First-principles data

PBEsol on HSE06 geometries run on baddeleyite (zirconia), point defect Ti_Zr, charge -2, spin 1, about C1 symmetry, nucleus: O with 3 Zr at 2.10 to 2.22 Å and 1 Ti at 2.25 Å, 2.25 Å from the atom with the most spin finished: ¹⁷O A_iso = 1.75 MHz, electron–nuclear dipolar coupling constant T for ¹⁷O (A∥ = A_iso + 2T) = -1.53 MHz, ¹⁷O NQCC = 0.54 MHz, spin-up minus spin-down electron count in the atom's Voronoi cell = 0.038 electrons
HSE06 + Boltzmann transport with a constant mean free path run on Y2Rh3Sn5 [Cmc21, orthorhombic], r2SCAN cell and atomic positions, with b > c > a (remark: the same calculation in r2SCAN missed its lab check; so anisotropic that a polycrystal's value can lie far from the mean) finished: effective carrier density derived from the magnitude of the averaged Hall coefficient at 295 K = 1.18 ×10²² cm⁻³, carrier Hall mobility normalised to a mean free path of 1 nm at 295 K = 2.32 cm²/Vs